{"compound": "In₃Se₄", "space_group": "R-3m", "system": "molybdenum substitutional on indium (6-fold site), 1/12 substitution", "method": "HSE", "N(E) within ~0.4 eV of E_F [states/eV per atom]": 0.216, "spin polarisation in the vicinity of the Fermi level [%]": 9.10, "maximum site-projected spin moment [Bohr magnetons]": 2.412}